Simulation summary

HSE06+D3(BJ) run on Sc2Se3 (space group R-3m, rhombohedral) finished: theoretical widest gap in the density of states around E_F = 1.989 eV, theoretical occupied-unoccupied gap = 1.989 eV [experimental value: Sc2Se3 (Fddd): band gap 2.13 eV]
HSE06 run on BaAgInP2 (space group C2/m, monoclinic), neutral vacant phosphorus site (Va_P) (3-fold site), periodic cell with 30 atoms finished: theoretical widest gap in the density of states around E_F = 0.427 eV, theoretical occupied-unoccupied gap = 0.000 eV